First-principles data

[SOGGA] Al4N3As (R-3m): computed band gap = 0.00 eV
[HSE06] InGaAl2N4 (Pmm2): volume = 11.8 Å³/atom
[PET-OMat-S (machine-learned potential)] FeBiTe (P2_1/c) (remark: doubtful: the cells may differ in a second way, such as a distortion that only some of them made, so their differences needn't come from the stated change): lowest optical phonon at the zone centre (negative if imaginary) = 58.83 cm⁻¹
[r²SCAN] Ti6InBi (P-6m2): lattice constant a = 5.930 Å, lattice constant c = 4.794 Å, density = 6.949 g/cm³, mean distance to the nearest neighbour = 2.911 Å
[PET-OMAD-S (machine-learned potential)] Sn2Be2SSe3 (P3m1): formation energy = -0.48 eV/atom
[LDA] Ti2TaMo3 (P4mm): volume = 15.4 Å³/atom
[r²SCAN+D3(BJ)-ATM] Cs2RbTlCl4 (I4/mmm), -1% uniaxial strain parallel to [001]: energy relative to the unstrained cell = 0.496 meV/atom, uniaxial stress, positive in tension = -0.427 GPa
[HSE06] W3Cr5 (P4/mmm): computed band gap = 0.00 eV
[mBEEF] zinc cyanamide (ZnCN2) (R-3m), (11-20) in-plane biaxial strain of -2.4%: energy relative to the unstrained cell = 9.030 meV/atom, mean in-plane stress, positive in tension = -7.002 GPa
[GGA-PBEsol] zinc selenide (ZnSe) (Fm-3m): computed band gap = 0.00 eV; vs observed: ZnSe (F-43m): band gap = 2.7 eV (p-type)
[r²SCAN] MgTi2Mo (P4/mmm): lowest optical phonon at the zone centre (negative if imaginary) = 127.3 cm⁻¹
[PET-OMat-S+D3(BJ) (machine-learned potential)] Ba3HfZrTiO9 (P3m1), (0001) in-plane biaxial strain of +1%: lowest optical phonon at the zone centre (negative if imaginary) = 88.81 cm⁻¹